Calculated properties

[r²SCAN] ErGa3–Si(100) interface: interface energy = 0.82 J/m²
[r²SCAN] IrSn–Ge(110) interface: interface energy = 0.51 J/m²